Calculated properties

formula; symmetry; method; heat of formation [eV/atom]
MoBS₃; P3̄m1, No. 164; r²SCAN+rVV10; -0.77
Hg₂Zr₃H₅; P4/nmm, No. 129; r²SCAN+rVV10; -0.49
BaEr2O4; Pnma; r2SCAN meta-GGA; -3.66
Lu2AsTe; R-3m; DFT (PBE); -1.33